First-principles data

Y₂Rh₃AuHg₂ [Cmmm, #65], (110) surface
functional: r²SCAN+rVV10
work function: 4.32 eV

LaTiAs2 [P21/m]
functional: r²SCAN+rVV10
density: 5.73 g/cm³
energy above competing phases: 282 meV/atom
cohesive energy: 4.99 eV/atom
states at Fermi level: 0.41 per eV per atom

CdCr₂Te₂ [P4̄m2, #115]
functional: DFT (r2SCAN)
net magnetic moment: 0.03 μB/atom

NbMn₂Ga₅ [P4/mmm, #123]
functional: DFT (r2SCAN)
formation energy: -0.25 eV/atom

CdZnSnSb2Te [P3m1], (0001) surface
functional: r²SCAN+rVV10
surface energy: 0.43 J/m2

Rb₂CrS₂ [Immm, #71]
functional: r²SCAN+rVV10
net magnetic moment: 0.00 μB/atom

Hf₂TaC₂N [P4/nmm, #129], (001) surface
functional: DFT (r2SCAN)
surface energy: 1.39 J/m2

NaFe3Ni4Sb4 [P-43m]
functional: DFT (r2SCAN)
bulk modulus: 106 GPa